SrMg2Sn2 (P4/nmm), neutral Sr interstitial, 30-atom cell
functional: r²SCAN
largest shift of a host atom: 1.289 Å

Ru$_2$IrCo (P-6m2), (11-20) surface plane, 6.7 Å film
functional: SevenNet-l3i5 (machine-learned potential)
surface energy: 2.76 J/m²

UNi$_2$Al$_3$ (Cmmm), Zr replacing U (Zr$_\text{U}$), 1 in 6
functional: r²SCAN
remark: doubtful
density of states within about 0.4 eV of the Fermi level: 0.587 states/eV per atom
spin polarisation near the Fermi level: 33.19 %
net spin moment of the cell: 10.31 μB
largest spin moment on one atom: 2.219 μB

Y4AuGaO (P21/m), neutral Au-on-Ga antisite, 28-atom cell, from the pure elements
functional: GAM
remark: doubtful: it includes the strain energy of another functional's geometry
formation energy: 0.22 eV

cadmium telluride (P4$_2$/mnm), (100) surface plane, 11.9 Å film
functional: PBEsol
ionization energy: 5.35 eV
experiment: CdTe (F-43m): ionisation energy 5.8 eV

Y$_3$PtIn$_5$ (P31m), Ge replacing In (Ge$_\text{In}$) (9-fold site), 1 in 15
functional: r²SCAN
lattice constant a: 7.458 Å
lattice constant c: 4.428 Å
mean distance from the doped site to its 9 nearest neighbours: 3.043 Å
change in volume per atom: -1.407 %

Sr$_3$BeN$_2$O (P4/mmm), (110) surface plane, 13.2 Å film
functional: HSE06
surface energy: 0.56 J/m²

Ti$_5$Pd (P4/mmm), (110) surface plane, 6.1 Å film
functional: r2SCAN+rVV10
density of states within about 0.2 eV of the Fermi level: 1.214 states/eV per atom

CaRuFeSi$_2$ (I-4m2), Co replacing Fe (Co$_\text{Fe}$), 1 in 5
functional: r²SCAN
lattice constant a: 3.972 Å
lattice constant c: 10.27 Å
mean distance from the doped site to its 4 nearest neighbours: 2.276 Å
change in volume per atom: 0.846 %

RbK3Au2Sb2 (Pm), neutral Sb vacancy (10-fold site), 32-atom cell, from the pure elements
functional: r²SCAN
remark: doubtful: it includes the strain energy of another functional's geometry
formation energy: 2.89 eV

CaSbO$_4$ (P-1), (100) surface plane, 15.4 Å film
functional: HSE06
ionization energy: 7.74 eV

Zn$_2$PBr (I-42d), neutral antisite Br on the P sublattice (Br$_\text{P}$), 32-atom cell, from the pure elements
functional: r2SCAN+D3(BJ)
remark: doubtful: it includes the strain energy of another functional's geometry
formation energy: 2.88 eV

H2MnP2O7 (C2/c), Cr substituting for Mn, 1 in 4
functional: r²SCAN
computed widest gap near the Fermi level: 1.856 eV
computed gap between filled and empty levels: 1.856 eV

KTl (P63/mmc)
functional: PET-OMat-S (machine-learned potential)
formation energy: -0.10 eV per atom
experiment: KTl (Cmce): formation enthalpy -13.5 kcal/mol (298 K)

CsMg$_3$CdAs$_3$ (Pmm2), neutral antisite Mg on the Cd sublattice (Mg$_\text{Cd}$), 32-atom cell, from the pure elements
functional: LDA
remark: doubtful: it includes the strain energy of another functional's geometry
formation energy: -0.82 eV

LuCuSi (P6$_3$/mmc)
functional: PBEsol
density of states within about 0.4 eV of the Fermi level: 0.393 states/eV per atom